At the r²SCAN+D3(BJ) level, HfSn4S8Se2 (C2/m) shows a shortest bond length from Se to its first coordination sphere of 2.666 angstrom and a distance from Se to its farthest first-shell neighbor of 2.694 angstrom. At the r²SCAN+D3(BJ) level, Re3 S6 Se4 W2 (Cm, No. 8) shows a shortest bond length from Se to its first coordination sphere of 2.465 angstrom and a distance from Se to its farthest first-shell neighbor of 2.591 angstrom. According to PBEsol, the palladium selenide PdSe2 (C2/m, No. 12) has a shortest bond length from Se to its first coordination sphere of 2.514 angstrom and a distance from Se to its farthest first-shell neighbor of 2.515 angstrom. According to r2SCAN, As1 Au1 Se1 (P21/m, No. 11) (under 6 GPa) (remark: doubtful) has a shortest bond length from Se to its first coordination sphere of 2.650 angstrom and a distance from Se to its farthest first-shell neighbor of 2.912 angstrom. According to HSE06, Al1 La1 Se1 Te1 (Pm, No. 6) has a shortest bond length from Se to its first coordination sphere of 2.474 angstrom and a distance from Se to its farthest first-shell neighbor of 2.596 angstrom. According to r²SCAN+D3(BJ), As4Se2S3 (C2/c) has a shortest bond length from Se to its first coordination sphere of 2.361 angstrom and a distance from Se to its farthest first-shell neighbor of 2.465 angstrom.